| crystal | space group | system | theory | remark | result |
|---|---|---|---|---|---|
| ZrY<sub>2</sub>P<sub>3</sub> | Fmmm | - | rev-vdW-DF2 | - | DOS within ~0.4 eV of E<sub>F</sub> 0.280 states/eV per atom |
| 2H-GaS | - | - | LDA | - | lowest q = 0 optical phonon frequency ν<sub>opt</sub> (minus sign if imaginary) 24.79 cm-1 |
| YZr4O9 | P1 | at 7.5 GPa | r2SCAN+D3(BJ) | - | volume 11.7 Å³/atom |
| Cs<sub>2</sub>TeICl<sub>5</sub> | I4mm | - | PBEsol | - | orientationally averaged electronic relative permittivity ε<sub>r</sub>,∞ 3.735; orientationally averaged refractive index in the long-wavelength limit 1.933; linear birefringence (e-ray index minus o-ray index) 0.112 |
| beta-HgS | F-43m | +2% biaxial strain in the (001) plane | Stillinger-Weber (force field) | - | E(ε) − E(0) 4.874 meV per atom; average in-plane stress (tensile positive) 1.533 GPa |
| NiCuPt<sub>10</sub> | Imm2 | - | r²SCAN | doubtful | S-wave velocity of the polycrystalline material 1.607 km/s; θ<sub>D</sub>^el 220.5 K |
| TaNbMo4 | P-3m1 | - | PBEsol | - | ρ(300 K) 4.5 uOhm cm |
| Sn<sub>2</sub>Cd<sub>2</sub>P<sub>3</sub>Sb | C2 | - | HISS | - | volume 27.1 Å³/atom |
| Zn<sub>3</sub>Co<sub>6</sub>Si<sub>2</sub>Ge | Cmmm | - | LDA | - | formation energy from the elements -0.39 eV/atom |
| Hf2Te2SeS7 | P1 | - | r2SCAN+D3(BJ) | - | formation energy from the elements -0.92 eV/atom |
| RbAlSi | P-6m2 | - | PBEsol | - | θ<sub>D</sub>^el 312.5 K |
| Zn<sub>2</sub>HgMgTe<sub>4</sub> | P3m1 | - | r²SCAN | - | lowest q = 0 optical phonon frequency ν<sub>opt</sub> (minus sign if imaginary) 21.40 cm-1 |
| Ga<sub>2</sub>IrBa | R-3m | - | PET-OMat-S (machine-learned potential) | - | formation energy from the elements -0.48 eV/atom |
| Co<sub>2</sub>IrNb | P4/mmm | +1.6% equibiaxial strain in (110) | r²SCAN | without LO-TO splitting | highest Γ-point phonon frequency 233 cm-1 |
| Cs2MgH4 | I4/mmm | -0.8% uniaxial strain along [100] | AM05 | - | E(ε) − E(0) 0.138 meV per atom; longitudinal stress in uniaxial tension (+) or compression (−) -0.279 GPa |
| Sc4As3S | Cmmm | +1% biaxial strain in the (001) plane | r²SCAN | without LO-TO splitting | highest Γ-point phonon frequency 283 cm-1 |
| TiMo3Ru4 | P-6m2 | - | HSE06 | - | theoretical bandgap 0.00 eV |
| Mg2Cd4SeTe5 | P3m1 | - | r²SCAN | - | directional harmonic mean hole mass ⟨1/m<sub>h</sub>*⟩⁻¹ 0.315 m_e |
| Mg2GeSiP4 | I-4 | - | PBEsol | - | electron band mass 0.40 m_e |
| In2B2P3As | R3m | - | LDA | - | theoretical bandgap 0.00 eV |
| In<sub>2</sub>Zn<sub>2</sub>LaBa | P-3m1 | - | PBEsol | - | bulk modulus 44 GPa |
| Ga<sub>2</sub>AgLiS<sub>4</sub> | I-42m | - | r²SCAN | - | lowest q = 0 optical phonon frequency ν<sub>opt</sub> (minus sign if imaginary) 60.37 cm-1; orientationally averaged electronic relative permittivity ε<sub>r</sub>,∞ 5.333; orientationally averaged refractive index in the long-wavelength limit 2.309 |
| Zn<sub>2</sub>Pb<sub>3</sub>S<sub>3</sub>Te<sub>2</sub> | R3m | - | HSE06 | - | volume 26.7 Å³/atom |
| InCaP | P3m1 | - | r²SCAN | - | directional harmonic mean hole mass ⟨1/m<sub>h</sub>*⟩⁻¹ 0.284 m_e |